compound & symmetry & system & theory & remark & result \\
\hline
tetragonal (P42/nmc) ZrO2 with Ta on 3.12% of the cation sites and N on 1.56% of the anion sites & - & stress-free, one quasi-random Zr31TaO63N cell & r2SCAN+rVV10 & - & mass density 6.230 g/cm3; effective frequency of the polar phonons 204 cm^-1 \\
polar orthorhombic (Pca21) ZrO$_{2}$ & - & (111) film, ε$_{xx}$ = ε$_{yy}$ = -3% & r2SCAN+rVV10 & - & mass density 6.254 g/cm3; effective frequency of the polar phonons 323 cm^-1 \\
Ti$_{72}$Si$_{18}$N$_{10}$ as a non-crystalline solid & - & melt-and-quench method & PBEsol & a learned potential made the glass & mass density 4.60 g/cm3 \\
solid Ir(C11H18P)(CO) (C11H18P has SMILES CCP(CC)CCc1cc[cH-]c1) & - & molecular crystal, space group Pna21, 4 formula units per primitive cell, hypothetical packing copied from the Rh analogue & rev-vdW-DF2 & - & ρ 2.156 g/cm3; shortest cell axis length 9.899 Å; lattice constant along the cell axis of intermediate length 10.943 Å; longest cell axis length 11.417 Å \\
B-doped wurtzite AlN with B on 16.7% of cation sites, confined to alternate (0001) planes & - & variable-cell relaxation to zero stress, Al$_{40}$B$_{8}$N$_{48}$ supercell & r2SCAN+rVV10 & - & mass density 3.286 g/cm3; effective polar-mode frequency perpendicular to the c-axis 639 cm^-1; effective polar optical phonon frequency parallel to the c axis 647 cm^-1 \\
solid Al(C14H26N3)(Et)2 (C14H26N3 has SMILES CC(C)(C)NCc1ccc(CNC(C)(C)C)[n-]1) & - & P21/c phase, molecular solid, 4 formula units in each primitive cell & rev-vdW-DF2 & - & ρ 1.129 g/cm3; unique-axis lattice constant 17.594 Å \\
Pca2₁ Hf$_{0.5}$Zr$_{0.5}$O$_{2}$ with 3.12% Ca on cation sites, compensated by vacancies on 1.56% of O sites & - & (111) film, in-plane biaxial strain +2%, a single quasi-random Zr$_{16}$Hf$_{15}$CaO$_{63}$ configuration & r2SCAN+rVV10 & - & mass density 7.816 g/cm3; effective frequency of the polar phonons 280 cm^-1 \\
tetragonal (P42/nmc) ZrO2 with Si on 12.5% of the cation sites, with the dopants filling adjacent cation planes in turn, normal to the polar phase's a axis & - & stress-free, Zr28Si4O64 cell & r2SCAN+rVV10 & the tetragonal cell is distorted, and is tetragonal only on average & mass density 5.740 g/cm3; effective frequency of the polar phonons 284 cm^-1 \\
MoSi$_{2}$ (molybdenum disilicide) & I4/mmm, #139 & boron atoms randomly occupying silicon lattice sites, Si-site fraction 18%, overall site fraction 12.2/100 & PBEsol & - & ρ 6.39 g/cm3; volumetric strain with respect to the ideal crystal with an equal number of sites (error bar of at least 0.5 percentage points) -4.8 % \\
Pca2₁ ZrO$_{2}$ with 3.12% Ca on cation sites, compensated by vacancies on 1.56% of O sites & - & (001) film, in-plane biaxial strain +1%, a single quasi-random Zr$_{31}$CaO$_{63}$ configuration & r2SCAN+rVV10 & - & mass density 5.823 g/cm3; effective frequency of the polar phonons 292 cm^-1 \\
tetragonal (P42/nmc) Hf0.5Zr0.5O2 with Y on 12.5% of the cation sites, Ce on 6.25% of the cation sites and compensating vacancies on 3.12% of the O sites & - & stress-free, one quasi-random Hf13Zr13Y4Ce2O62 cell & r2SCAN+rVV10 & the tetragonal cell is distorted, and is tetragonal only on average; nearer to cubic than to tetragonal & mass density 7.829 g/cm3; effective frequency of the polar phonons 270 cm^-1 \\
wurtzite AlN with Lu on 33.3% of the cation sites & - & (0001) film at -3% biaxial strain, one quasi-random Al32Lu16N48 cell & r2SCAN+rVV10 & - & mass density 6.368 g/cm3; effective polar-mode frequency perpendicular to the c-axis 604 cm^-1; effective polar optical phonon frequency parallel to the c axis 536 cm^-1 \\
Lu-doped wurtzite Al$_{0.67}$Sc$_{0.33}$N with Lu on 8.33% of cation sites & - & unstressed, disorder represented by a single Al$_{28}$Sc$_{16}$Lu$_{4}$N$_{48}$ quasirandom cell & r2SCAN+rVV10 & - & mass density 4.126 g/cm3; effective polar-mode frequency perpendicular to the c-axis 593 cm^-1; effective polar optical phonon frequency parallel to the c axis 468 cm^-1 \\
TiAl (titanium aluminide) & P4/mmm, #123 & titanium atoms randomly occupying aluminum lattice sites, Al-site fraction 6%, overall site fraction 2.9/100 & PBEsol & - & ρ 3.99 g/cm3; volumetric strain with respect to the ideal crystal with an equal number of sites (error bar of at least 0.5 percentage points) 0.3 % \\
amorphous W36Si24N40 & - & melt-quenched & PBEsol & a learned potential made the glass & mass density 10.3 g/cm3 \\
solid Ta(C5H15N2Si)2(C6F5N)Cl (C5H15N2Si has SMILES CN(C)[N-][Si](C)(C)C, C6F5N has SMILES [N-2]c1c(F)c(F)c(F)c(F)c1F) & - & P21/c phase, molecular solid, 4 formula units in each primitive cell & rev-vdW-DF2 & - & ρ 1.713 g/cm3; unique-axis lattice constant 7.838 Å \\
Al$_{3}$Zr (zirconium trialuminide) & I4/mmm, #139 & zirconium atoms randomly occupying aluminum lattice sites, D0₂₃-type, 2.9 in every 100 lattice sites, corresponding to 4% of the aluminum sites & PBEsol & - & ρ 4.30 g/cm3; volumetric strain with respect to the ideal crystal with an equal number of sites (error bar of at least 0.5 percentage points) 1.7 % \\
monoclinic (P21/c) Hf0.5Zr0.5O2 with Y on 6.25% of the cation sites and Ta on 6.25% of the cation sites & - & stress-free, one quasi-random Hf14Zr14Y2Ta2O64 cell & r2SCAN+rVV10 & - & mass density 7.965 g/cm3; effective frequency of the polar phonons 342 cm^-1 \\
Pca21-phase Hf$_{0.5}$Zr$_{0.5}$O$_{2}$ with silicon on 6.25% of its cation sites and charge-uncompensated vacancies on 1.56% of its O sites & - & unstressed, disorder represented by a single Hf$_{15}$Zr$_{15}$Si$_{2}$O$_{63}$ quasirandom cell & r2SCAN+rVV10 & - & mass density 7.944 g/cm3; effective frequency of the polar phonons 287 cm^-1 \\
wurtzite GaN with Ca on 16.7% of the cation sites and Ge on 16.7% of the cation sites & - & stress-free, one quasi-random Ga32Ca8Ge8N48 cell & r2SCAN+rVV10 & - & mass density 5.411 g/cm3; effective polar-mode frequency perpendicular to the c-axis 501 cm^-1; effective polar optical phonon frequency parallel to the c axis 478 cm^-1 \\
solid Au2(C10H17N2)2 (C10H17N2 has SMILES CC1(C)CC2CC(C)(C)[N-]C2=N1) & - & molecular crystal, space group Pbca, 4 formula units per primitive cell & rev-vdW-DF2 & - & ρ 2.178 g/cm3; shortest cell axis length 10.744 Å; lattice constant along the cell axis of intermediate length 11.655 Å; longest cell axis length 17.641 Å \\
wurtzite AlN:Hf with 6.25% cation-site substitution and 2.08% of cation sites vacant for charge compensation & - & (0001) film, in-plane biaxial strain -2%, a single quasi-random Al$_{44}$Hf$_{3}$N$_{48}$ configuration & r2SCAN+rVV10 & - & mass density 3.999 g/cm3; effective polar-mode frequency perpendicular to the c-axis 673 cm^-1; effective polar optical phonon frequency parallel to the c axis 607 cm^-1 \\
Pca2_1 Hf$_{0.5}$Zr$_{0.5}$O$_{2}$:(Gd,Ce) with 12.5% Gd and 6.25% Ce on the cation sublattice and 3.12% charge-compensating V_O on the O sublattice & - & unstressed, disorder represented by a single Hf$_{13}$Zr$_{13}$Gd$_{4}$Ce$_{2}$O$_{62}$ quasirandom cell & r2SCAN+rVV10 & the polar phase is strongly distorted; a more distorted form of the stress-free polar phase is lower & mass density 8.083 g/cm3; effective frequency of the polar phonons 220 cm^-1 \\
AlHf & Cmcm, #63 & Hf lattice sites left vacant at random, Hf-site fraction 12%, overall site fraction 6.2/100 & PBEsol & - & ρ 8.36 g/cm3; volumetric strain with respect to the ideal crystal with an equal number of sites (error bar of at least 0.5 percentage points) -1.6 % \\
P21/c ZrO$_{2}$ with 6.25% of the cations replaced by In, charge-balanced by O vacancies at 1.56% site concentration & - & lattice-matched to the polar phase's (001) plane under 0% biaxial strain, own minimum-energy orientation, cation disorder from a single Zr$_{30}$In$_{2}$O$_{63}$ SQS & r2SCAN+rVV10 & - & mass density 5.904 g/cm3; effective frequency of the polar phonons 347 cm^-1 \\
La,Ga-codoped t-ZrO$_{2}$ (P42/nmc) with 3.12% La and 3.12% Ga on the cation sublattice and 1.56% of O sites vacant for charge compensation & - & unstressed, disorder represented by a single Zr$_{30}$LaGaO$_{63}$ quasirandom cell & r2SCAN+rVV10 & - & mass density 6.073 g/cm3; effective frequency of the polar phonons 218 cm^-1 \\
P21/c HfO$_{2}$ with 6.25% of the cations replaced by Sc, charge-balanced by O vacancies at 1.56% site concentration & - & lattice-matched to the polar phase's (001) plane under -2% biaxial strain, own minimum-energy orientation, cation disorder from a single Hf$_{30}$Sc$_{2}$O$_{63}$ SQS & r2SCAN+rVV10 & - & mass density 10.072 g/cm3; effective frequency of the polar phonons 365 cm^-1 \\
polar orthorhombic (Pca21) HfO2 with Y on 6.25% of the cation sites and Ta on 6.25% of the cation sites & - & stress-free, one quasi-random Hf28Y2Ta2O64 cell & r2SCAN+rVV10 & - & mass density 10.224 g/cm3; effective frequency of the polar phonons 306 cm^-1 \\
solid SiH4 & - & molecular crystal, space group P212121, 4 formula units per primitive cell, hypothetical packing copied from the Ge analogue & rev-vdW-DF2 & the crystal has an imaginary mode & ρ 0.815 g/cm3; shortest cell axis length 4.523 Å; lattice constant along the cell axis of intermediate length 7.209 Å; longest cell axis length 8.024 Å \\
Pca2₁ Hf$_{0.5}$Zr$_{0.5}$O$_{2}$ with 6.25% Ti on the cation sites & - & (001) film, in-plane biaxial strain -1%, a single quasi-random Hf$_{15}$Zr$_{15}$Ti$_{2}$O$_{64}$ configuration & r2SCAN+rVV10 & - & mass density 8.185 g/cm3; effective frequency of the polar phonons 310 cm^-1 \\
Sc-doped wurtzite GaN with Sc on 8.33% of cation sites & - & (0001) film, in-plane biaxial strain +1%, a single quasi-random Ga$_{44}$Sc$_{4}$N$_{48}$ configuration & r2SCAN+rVV10 & - & mass density 5.795 g/cm3; effective polar-mode frequency perpendicular to the c-axis 538 cm^-1; effective polar optical phonon frequency parallel to the c axis 507 cm^-1 \\
B-doped wurtzite AlN with B on 4.17% of cation sites & - & (0001) film, in-plane biaxial strain +2%, a single quasi-random Al$_{46}$B$_{2}$N$_{48}$ configuration & r2SCAN+rVV10 & - & mass density 3.204 g/cm3; effective polar-mode frequency perpendicular to the c-axis 633 cm^-1; effective polar optical phonon frequency parallel to the c axis 602 cm^-1 \\